Relaxed structures from a DFT study of the reaction AlMe2(OiPr) → AlMe(OiPr)* + Me* (dissociative adsorption) on bare Cu(111)

They can include metastable forms and reference structures, such as a clean host or a free molecule. Learned potentials proposed many of the starting structures, and made any amorphous part.

A slab (AlC5Cu64H13O), relaxed in r2SCAN+rVV10 with the first 32 atoms held:
84
Lattice="10.07 0 0 -5.035 8.7209 0 0 0 25" pbc="T T F"
Cu 0 1.454 6
Cu 2.518 1.454 6
Cu 5.035 1.454 6
Cu 7.553 1.454 6
Cu -1.259 3.634 6
Cu 1.259 3.634 6
Cu 3.776 3.634 6
Cu 6.294 3.634 6
Cu -2.517 5.814 6
Cu 0 5.814 6
Cu 2.517 5.814 6
Cu 5.035 5.814 6
Cu -3.776 7.994 6
Cu -1.259 7.994 6
Cu 1.259 7.994 6
Cu 3.776 7.994 6
Cu 1.259 0.727 8.056
Cu 3.776 0.727 8.056
Cu 6.294 0.727 8.056
Cu 8.811 0.727 8.056
Cu 0 2.907 8.056
Cu 2.517 2.907 8.056
Cu 5.035 2.907 8.056
Cu 7.552 2.907 8.056
Cu -1.259 5.087 8.056
Cu 1.259 5.087 8.056
Cu 3.776 5.087 8.056
Cu 6.294 5.087 8.056
Cu -2.518 7.267 8.056
Cu 0 7.267 8.056
Cu 2.518 7.267 8.056
Cu 5.035 7.267 8.056
Cu 2.511 0.006 10.098
Cu 5.028 0.005 10.098
Cu 7.543 0.022 10.128
Cu 10.063 0.005 10.094
Cu 1.25 2.186 10.095
Cu 3.77 2.186 10.095
Cu 6.296 2.18 10.124
Cu 8.788 2.178 10.13
Cu -0.01 4.361 10.099
Cu 2.509 4.365 10.089
Cu 5.029 4.363 10.096
Cu 7.547 4.368 10.088
Cu -1.266 6.545 10.1
Cu 1.252 6.541 10.089
Cu 3.766 6.544 10.09
Cu 6.288 6.544 10.101
Cu 0.014 1.456 12.119
Cu 2.509 1.46 12.142
Cu 4.999 1.456 12.121
Cu 1.254 3.639 12.123
Cu 3.764 3.641 12.122
Cu -1.276 3.664 12.146
Cu 6.294 3.676 12.131
Cu -2.523 5.825 12.145
Cu -0.006 5.821 12.134
Cu 2.508 5.812 12.129
Cu 5.02 5.828 12.127
Cu -3.777 7.998 12.135
Cu -1.272 7.997 12.139
Cu 1.233 7.969 12.115
Cu 3.784 7.981 12.115
Cu 7.542 1.445 12.251
O 7.324 1.489 14.249
Al 7.551 3.248 14.485
H 1.696 8.276 14.511
H 4.171 8.386 14.647
H 0.081 3.142 14.864
H 5 3.779 14.855
C 7.212 0.349 15.109
H 5.981 5.235 15.054
C 5.959 4.154 15.224
H -0.535 4.754 15.235
C -0.769 3.687 15.285
C 3.554 8.598 15.529
H 5.344 1.043 15.933
H 9.096 0.646 16.118
H 3.488 7.683 16.122
C 6.313 0.682 16.283
H -0.835 3.415 16.348
H 5.976 3.993 16.311
H 6.768 1.454 16.91
H 1.118 8.517 16.901

A slab (AlC5Cu64H13O), relaxed in r2SCAN+rVV10 with the first 32 atoms held:
84
Lattice="10.07 0 0 -5.035 8.7209 0 0 0 25" pbc="T T F"
Cu 0 1.454 6
Cu 2.518 1.454 6
Cu 5.035 1.454 6
Cu 7.553 1.454 6
Cu -1.259 3.634 6
Cu 1.259 3.634 6
Cu 3.776 3.634 6
Cu 6.294 3.634 6
Cu -2.517 5.814 6
Cu 0 5.814 6
Cu 2.517 5.814 6
Cu 5.035 5.814 6
Cu -3.776 7.994 6
Cu -1.259 7.994 6
Cu 1.259 7.994 6
Cu 3.776 7.994 6
Cu 1.259 0.727 8.056
Cu 3.776 0.727 8.056
Cu 6.294 0.727 8.056
Cu 8.811 0.727 8.056
Cu 0 2.907 8.056
Cu 2.517 2.907 8.056
Cu 5.035 2.907 8.056
Cu 7.552 2.907 8.056
Cu -1.259 5.087 8.056
Cu 1.259 5.087 8.056
Cu 3.776 5.087 8.056
Cu 6.294 5.087 8.056
Cu -2.518 7.267 8.056
Cu 0 7.267 8.056
Cu 2.518 7.267 8.056
Cu 5.035 7.267 8.056
Cu 2.51 0.004 10.096
Cu 5.028 0.022 10.127
Cu 7.546 0.01 10.103
Cu 10.06 0.006 10.099
Cu 1.251 2.189 10.09
Cu 3.779 2.177 10.128
Cu 6.271 2.175 10.124
Cu 8.805 2.185 10.091
Cu -0.01 4.362 10.099
Cu 2.51 4.364 10.096
Cu 5.032 4.362 10.103
Cu 7.548 4.365 10.089
Cu -1.261 6.543 10.089
Cu 1.252 6.546 10.094
Cu 3.766 6.544 10.093
Cu 6.287 6.543 10.098
Cu -0.007 1.459 12.128
Cu 2.475 1.452 12.116
Cu 7.56 1.474 12.146
Cu -1.262 3.64 12.144
Cu 1.247 3.639 12.137
Cu 6.311 3.65 12.133
Cu 3.753 3.663 12.123
Cu -2.523 5.824 12.125
Cu -0.007 5.814 12.131
Cu 2.508 5.819 12.14
Cu 5.024 5.824 12.126
Cu -3.793 7.994 12.138
Cu -1.282 7.978 12.114
Cu 1.261 7.979 12.121
Cu 3.771 7.995 12.128
Cu 5.016 1.454 12.254
O 4.949 1.64 14.259
H 2.971 1.217 14.525
Al 6.572 2.354 14.488
H -0.761 7.83 14.64
H 7.815 0.068 14.86
H 5.721 4.813 14.868
C 3.902 1.179 15.119
H -2.596 4.722 15.057
H 8.909 1.423 15.151
C 6.538 4.184 15.232
C 7.875 1.085 15.257
C -0.871 8.465 15.527
H 3.599 3.141 15.962
H -1.698 8.072 16.123
H 0.052 8.393 16.11
H 7.659 1.027 16.335
C 3.76 2.116 16.301
H 6.415 4.084 16.32
H 2.914 1.816 16.924
H 4.661 2.091 16.922

A slab (AlC5Cu64H13O), relaxed in r2SCAN+rVV10 with the first 32 atoms held:
84
Lattice="10.07 0 0 -5.035 8.7209 0 0 0 25" pbc="T T F"
Cu 0 1.454 6
Cu 2.518 1.454 6
Cu 5.035 1.454 6
Cu 7.553 1.454 6
Cu -1.259 3.634 6
Cu 1.259 3.634 6
Cu 3.776 3.634 6
Cu 6.294 3.634 6
Cu -2.517 5.814 6
Cu 0 5.814 6
Cu 2.517 5.814 6
Cu 5.035 5.814 6
Cu -3.776 7.994 6
Cu -1.259 7.994 6
Cu 1.259 7.994 6
Cu 3.776 7.994 6
Cu 1.259 0.727 8.056
Cu 3.776 0.727 8.056
Cu 6.294 0.727 8.056
Cu 8.811 0.727 8.056
Cu 0 2.907 8.056
Cu 2.517 2.907 8.056
Cu 5.035 2.907 8.056
Cu 7.552 2.907 8.056
Cu -1.259 5.087 8.056
Cu 1.259 5.087 8.056
Cu 3.776 5.087 8.056
Cu 6.294 5.087 8.056
Cu -2.518 7.267 8.056
Cu 0 7.267 8.056
Cu 2.518 7.267 8.056
Cu 5.035 7.267 8.056
Cu 2.507 0.006 10.094
Cu 5.025 0.028 10.138
Cu 7.541 0.007 10.099
Cu 10.06 0.008 10.095
Cu 1.25 2.188 10.093
Cu 3.783 2.178 10.135
Cu 6.27 2.178 10.129
Cu 8.8 2.188 10.094
Cu -0.009 4.368 10.087
Cu 2.51 4.363 10.095
Cu 5.023 4.371 10.081
Cu 7.544 4.366 10.09
Cu -1.267 6.549 10.092
Cu 1.247 6.549 10.093
Cu 3.768 6.546 10.1
Cu 6.281 6.545 10.101
Cu -0.015 1.461 12.139
Cu 2.477 1.459 12.117
Cu 7.561 1.461 12.12
Cu -1.269 3.643 12.119
Cu 1.24 3.642 12.12
Cu 3.771 3.671 12.135
Cu 6.276 3.677 12.112
Cu -2.527 5.829 12.128
Cu -0.017 5.814 12.125
Cu 2.498 5.825 12.125
Cu -3.802 7.998 12.131
Cu -1.291 7.986 12.119
Cu 1.257 7.982 12.127
Cu 3.768 7.998 12.133
Cu 5.02 5.82 12.151
Cu 5.019 1.442 12.305
O 5.131 1.655 14.311
H 0.88 7.785 14.446
Al 5.086 3.448 14.455
H -1.622 8.267 14.52
H 2.475 3.672 14.812
H 7.668 3.691 14.872
H 6.846 5.23 15.141
H 3.313 5.169 15.221
H 7.041 0.124 15.323
C 3.39 4.078 15.252
C 6.751 4.146 15.256
C 3.571 0.164 15.416
C 4.971 0.743 15.408
H 2.82 0.956 15.418
C 1.011 8.399 15.35
H 0.943 7.727 16.208
H 5.114 1.331 16.329
H 3.402 3.781 16.31
H 6.706 3.934 16.335
H -1.619 8.247 16.289

A slab (AlC5Cu64H13O), relaxed in r2SCAN+rVV10 with the first 32 atoms held:
84
Lattice="10.07 0 0 -5.035 8.7209 0 0 0 25" pbc="T T F"
Cu 0 1.454 6
Cu 2.518 1.454 6
Cu 5.035 1.454 6
Cu 7.552 1.454 6
Cu -1.259 3.634 6
Cu 1.259 3.634 6
Cu 3.776 3.634 6
Cu 6.294 3.634 6
Cu -2.518 5.814 6
Cu 0 5.814 6
Cu 2.518 5.814 6
Cu 5.035 5.814 6
Cu -3.776 7.994 6
Cu -1.259 7.994 6
Cu 1.259 7.994 6
Cu 3.776 7.994 6
Cu 1.259 0.727 8.056
Cu 3.776 0.727 8.056
Cu 6.294 0.727 8.056
Cu 8.811 0.727 8.056
Cu 0 2.907 8.056
Cu 2.518 2.907 8.056
Cu 5.035 2.907 8.056
Cu 7.552 2.907 8.056
Cu -1.259 5.087 8.056
Cu 1.259 5.087 8.056
Cu 3.776 5.087 8.056
Cu 6.294 5.087 8.056
Cu -2.518 7.267 8.056
Cu 0 7.267 8.056
Cu 2.518 7.267 8.056
Cu 5.035 7.267 8.056
Cu 2.511 0.005 10.095
Cu 5.026 0.007 10.097
Cu 7.544 0.007 10.099
Cu 10.064 0.005 10.098
Cu 1.252 2.186 10.098
Cu 3.769 2.197 10.126
Cu 6.289 2.185 10.088
Cu 8.802 2.186 10.1
Cu -0.009 4.368 10.091
Cu 2.524 4.356 10.132
Cu 5.014 4.356 10.129
Cu 7.541 4.365 10.098
Cu -1.266 6.544 10.091
Cu 1.249 6.544 10.091
Cu 3.769 6.546 10.095
Cu 6.286 6.543 10.096
Cu 2.492 1.438 12.12
Cu -0.015 1.458 12.138
Cu 5.059 1.45 12.133
Cu 7.548 1.46 12.144
Cu -1.264 3.642 12.132
Cu 1.217 3.639 12.118
Cu 6.304 3.621 12.142
Cu -2.524 5.824 12.124
Cu -0.015 5.824 12.134
Cu 2.5 5.846 12.116
Cu 5.033 5.842 12.119
Cu -3.787 8 12.142
Cu -1.27 7.998 12.122
Cu 1.252 7.993 12.126
Cu 3.768 8.009 12.133
Cu 3.757 3.646 12.255
O 3.712 3.47 14.262
Al 5.333 2.751 14.488
H 1.705 3.766 14.502
H 2.86 5.956 14.622
H 4.544 0.254 14.834
H 6.568 5.039 14.869
H 6.282 0.418 15.088
C 2.626 3.865 15.107
C 5.319 0.918 15.227
H 7.666 3.686 15.158
C 6.63 4.02 15.262
C 2.788 5.316 15.51
H 2.446 1.891 15.959
H 3.699 5.451 16.1
H 1.932 5.653 16.098
H 5.15 1.012 16.309
C 2.53 2.926 16.293
H 6.411 4.074 16.339
H 3.418 3.017 16.926
H 1.657 3.17 16.901

A slab (AlC5Cu64H13O), relaxed in r2SCAN+rVV10 with the first 32 atoms held:
84
Lattice="10.07 0 0 -5.035 8.7209 0 0 0 25" pbc="T T F"
Cu 0 1.454 6
Cu 2.518 1.454 6
Cu 5.035 1.454 6
Cu 7.553 1.454 6
Cu -1.259 3.634 6
Cu 1.259 3.634 6
Cu 3.776 3.634 6
Cu 6.294 3.634 6
Cu -2.517 5.814 6
Cu 0 5.814 6
Cu 2.517 5.814 6
Cu 5.035 5.814 6
Cu -3.776 7.994 6
Cu -1.259 7.994 6
Cu 1.259 7.994 6
Cu 3.776 7.994 6
Cu 1.259 0.727 8.056
Cu 3.776 0.727 8.056
Cu 6.294 0.727 8.056
Cu 8.811 0.727 8.056
Cu 0 2.907 8.056
Cu 2.517 2.907 8.056
Cu 5.035 2.907 8.056
Cu 7.552 2.907 8.056
Cu -1.259 5.087 8.056
Cu 1.259 5.087 8.056
Cu 3.776 5.087 8.056
Cu 6.294 5.087 8.056
Cu -2.518 7.267 8.056
Cu 0 7.267 8.056
Cu 2.518 7.267 8.056
Cu 5.035 7.267 8.056
Cu 2.505 4.364 10.045
Cu 2.509 0.002 10.097
Cu 7.544 0.028 10.125
Cu 10.06 0.003 10.092
Cu 1.262 2.199 10.11
Cu 3.768 2.18 10.074
Cu 6.284 2.187 10.1
Cu 8.802 2.186 10.102
Cu -0.016 4.35 10.149
Cu 7.546 4.36 10.105
Cu -1.263 6.541 10.093
Cu 1.252 6.543 10.076
Cu 3.778 6.531 10.113
Cu 6.262 6.534 10.13
Cu -0.005 8.719 10.091
Cu 5.049 4.369 10.153
Cu 4.995 1.436 12.102
Cu 0.022 1.455 12.107
Cu 3.738 3.595 12.078
Cu -2.514 5.85 12.101
Cu -0.012 5.828 12.146
Cu 2.469 5.81 12.089
Cu -3.783 8.015 12.125
Cu -1.265 7.999 12.133
Cu 1.247 7.992 12.126
Cu 3.761 8.013 12.117
Cu 2.509 1.448 12.153
Cu 7.544 1.466 12.2
Cu -1.268 3.636 12.21
Cu 1.274 3.649 12.192
Cu 6.295 3.617 12.192
Cu 5.028 5.834 12.292
C 7.52 2.909 13.87
Al 3.175 4.688 14.169
H 7.519 1.897 14.302
H -1.673 3.419 14.299
H 6.637 3.418 14.289
O 4.705 5.555 14.399
H -3.098 6.977 14.645
H 4.764 8.246 14.664
H -2.961 5.441 15.521
C 5.131 6.313 15.541
C -3.429 6.427 15.535
H 3.367 7.572 15.524
C 4.455 7.673 15.547
H 1.36 3.665 15.654
C 2.272 4.237 15.84
H 1.994 5.136 16.399
H 4.815 5.753 16.432
H -3.079 6.967 16.416
H 4.733 8.241 16.438
H 2.917 3.635 16.488

A slab (AlC5Cu64H13O), relaxed in r2SCAN+rVV10 with the first 32 atoms held:
84
Lattice="10.07 0 0 -5.035 8.7209 0 0 0 25" pbc="T T F"
Cu 0 1.454 6
Cu 2.518 1.454 6
Cu 5.035 1.454 6
Cu 7.553 1.454 6
Cu -1.259 3.634 6
Cu 1.259 3.634 6
Cu 3.776 3.634 6
Cu 6.294 3.634 6
Cu -2.517 5.814 6
Cu 0 5.814 6
Cu 2.517 5.814 6
Cu 5.035 5.814 6
Cu -3.776 7.994 6
Cu -1.259 7.994 6
Cu 1.259 7.994 6
Cu 3.776 7.994 6
Cu 1.259 0.727 8.056
Cu 3.776 0.727 8.056
Cu 6.294 0.727 8.056
Cu 8.811 0.727 8.056
Cu 0 2.907 8.056
Cu 2.517 2.907 8.056
Cu 5.035 2.907 8.056
Cu 7.552 2.907 8.056
Cu -1.259 5.087 8.056
Cu 1.259 5.087 8.056
Cu 3.776 5.087 8.056
Cu 6.294 5.087 8.056
Cu -2.518 7.267 8.056
Cu 0 7.267 8.056
Cu 2.518 7.267 8.056
Cu 5.035 7.267 8.056
Cu -0.002 4.365 10.046
Cu 2.512 0.003 10.092
Cu 5.03 0.028 10.125
Cu 10.061 0.002 10.097
Cu 1.24 2.199 10.109
Cu 3.771 2.187 10.104
Cu 6.29 2.187 10.1
Cu 8.804 2.18 10.075
Cu 2.52 4.351 10.148
Cu 5.027 4.361 10.105
Cu -3.759 6.534 10.131
Cu -1.275 6.53 10.114
Cu 1.249 6.544 10.077
Cu 3.764 6.543 10.093
Cu 2.506 8.72 10.092
Cu 7.526 4.37 10.152
Cu 7.572 1.436 12.108
Cu 2.475 1.455 12.105
Cu -1.239 3.595 12.079
Cu 0.027 5.809 12.094
Cu 2.508 5.83 12.147
Cu 5.008 5.85 12.1
Cu -3.792 8.017 12.123
Cu -1.264 8.014 12.115
Cu 1.249 7.992 12.13
Cu 3.76 8 12.137
Cu -0.012 1.448 12.153
Cu 5.025 1.467 12.201
Cu 1.225 3.649 12.189
Cu 3.766 3.638 12.209
Cu 6.274 3.618 12.191
Cu -2.535 5.835 12.288
C 5.041 2.917 13.868
Al -0.698 4.689 14.174
H 5.041 1.906 14.303
H 4.163 3.428 14.294
H 5.923 3.428 14.286
O -2.222 5.567 14.394
H 5.593 7.023 14.619
H -2.26 8.256 14.645
H 5.429 5.479 15.478
C -2.654 6.333 15.529
C 5.907 6.46 15.506
H -0.879 7.577 15.528
C -1.967 7.687 15.537
H 1.093 3.63 15.66
C 0.197 4.226 15.847
H 0.502 5.122 16.396
H -2.352 5.772 16.425
H 5.551 6.996 16.388
H -2.252 8.263 16.42
H -0.46 3.646 16.503

A slab (AlC5Cu64H13O), relaxed in r2SCAN+rVV10 with the first 32 atoms held:
84
Lattice="10.07 0 0 -5.035 8.7209 0 0 0 25" pbc="T T F"
Cu 0 1.454 6
Cu 2.518 1.454 6
Cu 5.035 1.454 6
Cu 7.553 1.454 6
Cu -1.259 3.634 6
Cu 1.259 3.634 6
Cu 3.776 3.634 6
Cu 6.294 3.634 6
Cu -2.517 5.814 6
Cu 0 5.814 6
Cu 2.517 5.814 6
Cu 5.035 5.814 6
Cu -3.776 7.994 6
Cu -1.259 7.994 6
Cu 1.259 7.994 6
Cu 3.776 7.994 6
Cu 1.259 0.727 8.056
Cu 3.776 0.727 8.056
Cu 6.294 0.727 8.056
Cu 8.811 0.727 8.056
Cu 0 2.907 8.056
Cu 2.517 2.907 8.056
Cu 5.035 2.907 8.056
Cu 7.552 2.907 8.056
Cu -1.259 5.087 8.056
Cu 1.259 5.087 8.056
Cu 3.776 5.087 8.056
Cu 6.294 5.087 8.056
Cu -2.518 7.267 8.056
Cu 0 7.267 8.056
Cu 2.518 7.267 8.056
Cu 5.035 7.267 8.056
Cu 2.512 0.003 10.095
Cu 5.032 0 10.094
Cu 7.543 0.028 10.123
Cu 10.059 0.003 10.092
Cu 1.26 2.196 10.108
Cu 3.767 2.186 10.083
Cu 6.286 2.186 10.101
Cu 8.803 2.185 10.104
Cu -0.019 4.352 10.146
Cu 2.505 4.364 10.054
Cu 5.049 4.364 10.146
Cu 7.545 4.361 10.105
Cu -1.259 6.544 10.091
Cu 1.256 6.542 10.081
Cu 3.778 6.532 10.106
Cu 6.267 6.536 10.123
Cu 0.02 1.449 12.112
Cu 4.995 1.44 12.105
Cu 2.509 1.452 12.149
Cu 3.739 3.611 12.105
Cu -0.007 5.829 12.143
Cu 2.48 5.811 12.103
Cu -2.504 5.853 12.095
Cu -3.779 8.02 12.122
Cu -1.264 8.001 12.136
Cu 1.25 7.992 12.131
Cu 3.76 8.01 12.116
Cu 7.544 1.463 12.205
Cu -1.271 3.635 12.209
Cu 1.264 3.645 12.174
Cu 6.295 3.614 12.194
Cu 5.041 5.824 12.24
C 7.528 2.927 13.87
Al 3.357 4.844 14.19
H 7.515 1.916 14.303
H -1.658 3.427 14.296
H 6.657 3.451 14.293
O 4.887 5.694 14.373
H 5.586 7.597 14.6
H -2.598 6.007 14.712
C 5.489 6.684 15.213
H 1.656 3.531 15.559
C -3.195 6.219 15.607
C 2.409 4.285 15.804
H 3.62 7.333 16.078
H 6.82 5.309 16.211
H -2.677 6.992 16.178
H 1.895 5.13 16.27
C 4.606 6.993 16.405
H 3.089 3.857 16.547
H 4.479 6.108 17.033
H 5.054 7.784 17.01

A slab (AlC5Cu64H13O), relaxed in r2SCAN+rVV10 with the first 32 atoms held:
84
Lattice="10.07 0 0 -5.035 8.7209 0 0 0 25" pbc="T T F"
Cu 0 1.454 6
Cu 2.518 1.454 6
Cu 5.035 1.454 6
Cu 7.552 1.454 6
Cu -1.259 3.634 6
Cu 1.259 3.634 6
Cu 3.776 3.634 6
Cu 6.294 3.634 6
Cu -2.518 5.814 6
Cu 0 5.814 6
Cu 2.518 5.814 6
Cu 5.035 5.814 6
Cu -3.776 7.994 6
Cu -1.259 7.994 6
Cu 1.259 7.994 6
Cu 3.776 7.994 6
Cu 1.259 0.727 8.056
Cu 3.776 0.727 8.056
Cu 6.294 0.727 8.056
Cu 8.811 0.727 8.056
Cu 0 2.907 8.056
Cu 2.518 2.907 8.056
Cu 5.035 2.907 8.056
Cu 7.552 2.907 8.056
Cu -1.259 5.087 8.056
Cu 1.259 5.087 8.056
Cu 3.776 5.087 8.056
Cu 6.294 5.087 8.056
Cu -2.518 7.267 8.056
Cu 0 7.267 8.056
Cu 2.518 7.267 8.056
Cu 5.035 7.267 8.056
Cu -1.263 6.549 10.048
Cu 5.02 0.019 10.149
Cu 7.541 0.003 10.092
Cu 10.061 0.006 10.097
Cu -1.264 2.211 10.13
Cu 1.253 2.187 10.091
Cu 3.772 2.186 10.103
Cu 6.283 2.186 10.104
Cu -0.024 4.364 10.113
Cu 2.534 4.354 10.125
Cu 5.032 4.365 10.1
Cu 1.249 6.545 10.076
Cu 3.763 6.545 10.091
Cu 6.285 6.547 10.075
Cu -2.517 8.708 10.11
Cu 7.54 4.345 10.155
Cu 0.002 1.447 12.122
Cu 2.489 1.433 12.105
Cu 7.563 1.431 12.101
Cu 1.263 3.637 12.115
Cu 2.502 5.825 12.126
Cu -2.55 5.867 12.083
Cu 0.002 5.854 12.091
Cu 5.021 5.857 12.102
Cu 1.258 7.996 12.146
Cu 3.764 7.997 12.133
Cu 5.025 1.46 12.209
Cu 3.773 3.635 12.201
Cu 6.26 3.64 12.192
Cu -3.796 8.004 12.151
Cu -1.271 7.973 12.192
Cu -1.259 3.627 12.29
C 5.026 2.935 13.87
Al -1.314 5.786 14.175
H 5.03 1.922 14.3
H 4.148 3.441 14.302
H 5.906 3.448 14.288
O -1.34 4.029 14.401
H 8.724 1.362 14.638
H 0.918 2.564 14.64
C 8.457 1.926 15.541
C 0.602 3.124 15.529
C -0.91 3.267 15.539
H 1.088 4.102 15.504
H 7.374 2.05 15.56
H -1.314 7.868 15.66
C -1.239 6.794 15.846
H 8.756 1.334 16.408
H 0.947 2.585 16.414
H -1.209 3.832 16.433
H -0.297 6.614 16.375
H -2.053 6.513 16.521
